DFT results

HSE gives the neutral oxygen vacancy (site 6 of 6) in Ti2PbSrO6 (C2/m) (supercell of 40 atoms) a calculated largest Eg near the Fermi energy of 1.927 eV and a calculated energy separation between the highest filled and lowest empty states of 1.746 eV. As measured, Pb0.5Sr0.5TiO3 (alloy) has an optical gap of 3.55 eV (film).